Computed values

compound, space group, method, result, expt.
CuVS2, P31m, HSE06, calculated bandgap 1.0 eV, -
chromium heminitride, Pnnm, PBE, shear modulus μ 130.1 GPa; Young modulus 325 GPa, "Cr2N (hexagonal, P-31m): Young's modulus 313.8 GPa"